Computed values

[RPBE//r2SCAN+rVV10] TiN(111), with a full layer of O in the places of the next N, and H on one O in three, carrying the product of O-H* + Ru(dmbd)(CO)3 → O-Ru(CO)3(dmbd·H)*, reaction Ru(CO)3(dmbd·H)* + H2 → Ru(CO)2(dmbd·H)(H2)* + CO, 0.93 nm² cell (remark: not checked against measurements; includes a rearrangement of the surface): activation barrier from the adsorbed state = 0.61 eV
[transition-state theory on optB88-vdW//r2SCAN+rVV10] bare ruthenium(0001), reaction Ru(EtCp)2 → C14H17Ru* + H* (by C-H scission; Ru(EtCp)2 = bis(ethylcyclopentadienyl)ruthenium) at a full inhibitor layer of benzoic acid (bound by PhCOOH → C7H5O2* + ½ H2; 1.9 per nm²), less one molecule per cell,, 1.57 nm² cell, gas at 10 Pa (remark: not checked against measurements; an unconfirmed saddle; no path to this product was searched; the inhibitors move aside, over an unknown barrier; with estimated vibrations): log10 of the rate constant of the reverse reaction in s⁻¹ at 250 °C = -5.2